* clean GaN(10-10), C atom (in C4H13N2Si; bonded to 3 H and N; C-N 1.49 Å; one of 2 alike) of reacted SiH(NMe2)3 (split into C4H13N2Si (on Ga and N) and C2H6N (on Ga)), coverage 1.01 per nm²: HSE06 ΔSCF on r²SCAN+rVV10 geometries (remark: its lab check passed, but had no case like this; other products may be lower) core-level C 1s binding energy (from the vacuum level of the adsorbate-free surface, calibrated to one measured line) 291.05 eV
* the reaction H2O* → OH* + H* on Ru(10-15) precovered with 1.2 dmpd per nm², 1.69 nm² cell, dmpd: 2,4-dimethylpentadienyl: harmonic transition-state theory on r²SCAN+rVV10//rev-vdW-DF2 (remark: the same calculation in rev-vdW-DF2 missed its lab check on clean surfaces' barriers; any barrier to entering the layer is left out) log10 of the reaction probability per collision from the gas (300 °C, if the layer doesn't block it) 0.0
* Pca2₁ ZrO2 with 6.25% La on cation sites, compensated by vacancies on 1.56% of O sites, (001) film at -3% biaxial strain, one quasi-random Zr30La2O63 cell, uniform polarization reversal with the polar and spacer layers swapping roles: HSE06 on r²SCAN+rVV10 geometries theoretical band gap (at the transition state) 5.04 eV
* bilayer of GaSe-type Ga2SSe (S-Ga-Ga-Se from the bottom) on GaS midway between AbbA BaaB and AbbA CbbC stacking, sites lettered from the bottom, anions in capitals, strained to a common lattice: r²SCAN+rVV10 (remark: not checked against measurements) energy relative to AbbA BaaB stacking 14.93 meV per unit cell, interlayer spacing between the facing atomic planes 3.301 Å, electrostatic potential step (vacuum above minus below) 215.4 mV
* tetragonal perovskite barium metatitanate, Ba-site Ir (Ir_Ba): HSE06 (remark: the perfect host is probably unstable at 0 K; spin-orbit coupling matters here, and is left out; less sure for a partly filled d or f shell; a charge may not be stable; the host's gap is unsure) transition level above valence band (+3/+2) 1.08 eV, transition level below conduction band (+3/+2) 2.27 eV, transition level above valence band (+2/+1) 1.31 eV, transition level below conduction band (+2/+1) 2.04 eV
* wurtzite aluminium nitride in P63mc, no. 186, N self-interstitial complexed with a N self-interstitial (N_i–N_i), charge -1, spin 1/2, about C1 symmetry: DD-PBE0 on HSE06 geometries net spin on all the Al atoms 0.08 electrons, net spin on all the N atoms 0.92 electrons
* (2×2) adatom and rest-atom reconstruction of bare Si(111), C atom (in C2H6Al; bonded to 3 H and Al; one of 2 alike) of reacted AlMe3 (split into C2H6Al (on Si) and CH3 (on Si)), coverage 0.65 per nm²: PBEsol ΔSCF on r²SCAN+rVV10 geometries (remark: not checked against measurements; the real surface's full reconstruction is left out; other products may be lower) core-level C 1s binding-energy shift (relative to C bonded to 3 H and Al in gaseous AlMe3) -1.88 eV
* adsorbate-free Cu(111), band of the Ru-O stretch of O bonded to Ru (one mode per cell) at the reacting site after the step RuO4 → RuO3* + O*, 0.9 nm² cell: rev-vdW-DF2 (remark: such values missed their lab check in r2SCAN+rVV10; the product may have lower forms) harmonic wavenumber 921 cm-1